Simulation summary

- Ni2Pd4CuAu in P4/mmm, (100) surface: r²SCAN work function 4.89 eV
- NbAuSn₂ in P3₁21: the learned potential PET-MAD, at its own relaxed structure and not DFT's volume in a learned potential, at its own relaxed structure 21.21 Å³ per atom, formation energy in a learned potential, at its own relaxed structures -0.160 eV per atom, energy above rivals in a learned potential, at its own relaxed structures -15 meV per atom
- MgRu in P4₁: r²SCAN volume 15.9 Å³/atom
- Sr₂MgIrO₆ in I4/m: HSE06 net moment 0.00 μB/atom
- Sn₂VO₄F in P2₁/c: r²SCAN+rVV10 calculated band gap 0.80 eV
- Cu2O in Pn-3m, no spin: r²SCAN density 6.21 g/cm³, cohesive energy 4.03 eV/atom; vs expt.: Cu2O (Pn-3m): cohesive energy 1094.4 kJ/mol, or 3.7809 eV per atom (298 K); Cu2O (cuprite, Pn-3m): density 6.14 g/cm³ (from specific gravity)
- Mg₂Fe₂Re₂O₉ in P3̄c1: HSE06 calculated least direct gap 1.84 eV
- CoGeMoSe₆ in P3m1: r²SCAN+rVV10 volume 20.3 Å³/atom
- L12 NbRh₃(211): r²SCAN work function 4.43 eV
- spinel Y₂MgS₄: DD-RSH-CAM with spin-orbit coupling calculated excess of the least direct gap over the band gap by DD-RSH-CAM 0.00 eV
- BaIrTe₃ in Pnma: r²SCAN+rVV10 density 7.92 g/cm³, energy above competing phases 138 meV/atom, cohesive energy 4.38 eV/atom, states at Fermi level 0.55 per eV per atom
- FeGa₂Sn in I4̄: r²SCAN density 6.68 g/cm³, energy above competing phases 82 meV/atom, cohesive energy 3.40 eV/atom, states at Fermi level 0.30 per eV per atom
- ScTi4Co3Pd12 in R3m, (10-14) surface: PBEsol surface energy 2.10 J/m2
- NiAlGe2 in R-3m: r²SCAN volume 17.8 Å³/atom
- MoGeSiP₆ in P1: r²SCAN+rVV10 calculated band gap 0.32 eV
- HfTiMnC in I4mm: r²SCAN shear modulus 105 GPa, Young's modulus 252 GPa
- La₂FeNi₉ in Immm: r²SCAN energy of formation -0.22 eV/atom
- VPt₂Sb₃ in P1: r²SCAN+rVV10 density 10.74 g/cm³, energy above competing phases 114 meV/atom, cohesive energy 4.68 eV/atom, states at Fermi level 0.27 per eV per atom
- Ta₃Fe₂Si in C2/m: r²SCAN volume 14.5 Å³/atom
- Si3B22C4 in Cm: r²SCAN net moment 0.00 μB/atom
- antifluorite Li₂Se in Fm3̄m, start: r²SCAN: G0W0@r²SCAN least direct gap by G0W0 from r2SCAN 5.46 eV, excess of the least direct gap over the band gap by G0W0 from r2SCAN 0.51 eV
- LiCr₂Re₂F₁₅ in P6₃22: r²SCAN+U calculated band gap 1.62 eV
- Hf₂VAu in I4/mmm: r²SCAN calculated band gap 0.00 eV
- Ti₂GeO₆ in P321: r²SCAN+rVV10 calculated least direct gap 2.92 eV